Calculated properties

r²SCAN+rVV10 gives a TiAl$_3$(101) [I4/mmm]/HgCdTe$_2$(001) [P$\bar{4}$m2] [zincblende (100)] junction a shortest nearest-neighbor distance across the interface of 2.60 Å and an interfacial dipole of 0.103 eV.
r²SCAN+rVV10 predicts that a Cu$_3$Sn(100) [Pmmn]/Cu$_2$CdSiTe$_4$(110) [I$\bar{4}$2m] junction has a shortest nearest-neighbor distance across the interface of 2.34 Å and an interfacial dipole of -0.155 eV.